crystal & symmetry & case & method & remark & result \\
\hline
FeMgCuLaO$_{6}$(010) slab & Pc & outermost layer O, subsurface O and La & DFT-r2SCAN & - & occupied surface-state energy relative to the VBM 0.19 eV; empty surface state depth below E$_{C}$ 0.11 eV; scalar surface stress ½ Tr f (positive if tensile) 2.4 N/m \\
α-BiAsO$_{4}$(010) slab & - & outermost layer a half layer of O, subsurface O, BiO, As, O, O, As, BiO, O, 2 O and O & DFT-r2SCAN & - & occupied surface-state energy relative to the VBM 0.51 eV; scalar surface stress ½ Tr f (positive if tensile) 0.6 N/m \\
Al$_{2}$NiO$_{4}$(001) slab & P4$_{1}$22 & outermost layer a half layer of Al, subsurface NiAlO$_{4}$ & r2SCAN+U & - & occupied surface-state energy relative to the VBM 0.79 eV; empty surface state depth below E$_{C}$ 0.63 eV; scalar surface stress ½ Tr f (positive if tensile) 0.4 N/m \\
Mo$_{2}$NCl$_{7}$(10-1) slab & P-1 & outermost layer a half layer of N, subsurface 2 Cl, 2 Cl, MoCl$_{2}$, Mo, 2 Cl, Mo, MoCl$_{2}$, 2 Cl, 2 Cl, 2 N, 2 Cl, 2 Cl, MoCl$_{2}$ and Mo & r2SCAN+U+rVV10 & - & occupied surface-state energy relative to the VBM 0.25 eV; scalar surface stress ½ Tr f (positive if tensile) 0.0 N/m \\
KErS$_{2}$O$_{8}$(010) slab & P2$_{1}$/c & outermost layer O, subsurface K & DFT-r2SCAN & - & occupied surface-state energy relative to the VBM 0.11 eV; scalar surface stress ½ Tr f (positive if tensile) 1.1 N/m \\
NdFe3(BO3)4 & R32 & (01-12) surface, ending in half a plane of O over FeB, half a plane of O and O & r2SCAN+U & 4f levels left out & occupied surface-state energy relative to the VBM 0.44 eV; empty surface state depth below E$_{C}$ 0.40 eV; scalar surface stress ½ Tr f (positive if tensile) 1.7 N/m \\
MgSi$_{2}$B$_{12}$(100) slab & Pnma & outermost layer Mg, subsurface 2 Si & DFT-r2SCAN & - & occupied surface-state energy relative to the VBM 0.95 eV; empty surface state depth below E$_{C}$ 0.82 eV; scalar surface stress ½ Tr f (positive if tensile) 0.4 N/m \\
NdK$_{2}$P$_{2}$S$_{7}$(001) slab & P2$_{1}$/c & outermost layer S, subsurface S and K & r2SCAN+rVV10 & 4f levels left out & occupied surface-state energy relative to the VBM 0.42 eV; scalar surface stress ½ Tr f (positive if tensile) 0.1 N/m \\